DFT results

Ga2BiSb (space group P-4m2), 3 + 3 superlattice by r2SCAN → density ρ 6.414 g/cm3, average nearest-neighbor distance 2.699 Å, a-axis length 4.419 Å, lattice parameter c 18.70 Å, average nearest-neighbor distance around Sb (CN = 4) 2.676 Å, average nearest-neighbor distance around Bi (CN = 4) 2.732 Å
HfInN2 (space group P4/nmm), superlattice period 4 + 4 by r2SCAN → density ρ 10.86 g/cm3, average nearest-neighbor distance 2.256 Å, a-axis length 3.233 Å, lattice parameter c 18.80 Å, average nearest-neighbor distance around Hf (CN = 6) 2.281 Å, average nearest-neighbor distance around In (CN = 6) 2.337 Å
CaMg2Se3 (space group P-3m1) by HSE06 → density ρ 4.062 g/cm3, average nearest-neighbor distance 2.779 Å, a-axis length 3.972 Å, lattice parameter c 9.742 Å, average nearest-neighbor distance around Se (CN = 6) 2.812 Å
Nb2Cd3Ir3 (space group R-3m), superlattice period 1 + 1 by r2SCAN → density ρ 13.61 g/cm3, average nearest-neighbor distance 2.865 Å, a-axis length 5.763 Å, lattice parameter c 13.99 Å, average nearest-neighbor distance around Ir (CN = 12) 2.873 Å, average nearest-neighbor distance around Cd (CN = 12) 2.873 Å
Ta6RhSb (space group P-4m2), superlattice period 2 + 2 by r2SCAN → density ρ 15.40 g/cm3, average nearest-neighbor distance 2.647 Å, a-axis length 5.206 Å, lattice parameter c 10.43 Å, average nearest-neighbor distance around Rh (CN = 12) 2.891 Å, average nearest-neighbor distance around Sb (CN = 12) 2.934 Å
Al2SeSBrCl (space group Pm), superlattice period 1 + 1 by HSE06+D3 → density ρ 2.974 g/cm3, average nearest-neighbor distance 2.224 Å, a-axis length 6.437 Å, length of lattice vector b 3.719 Å, lattice parameter c 13.08 Å, ∠(a, c) of the conventional cell 90.00 deg
LaYMnRh2 (space group Pmmm), superlattice period 1 + 1 by r2SCAN → density ρ 7.594 g/cm3, average nearest-neighbor distance 2.759 Å, a-axis length 4.199 Å, length of lattice vector b 5.963 Å, lattice parameter c 8.534 Å, average nearest-neighbor distance around Y (CN = 15) 3.333 Å
Ni2Al (space group I4/mcm) by r2SCAN → density ρ 6.716 g/cm3, average nearest-neighbor distance 2.345 Å, a-axis length 5.352 Å, lattice parameter c 4.985 Å, average nearest-neighbor distance around Ni (CN = 15) 2.736 Å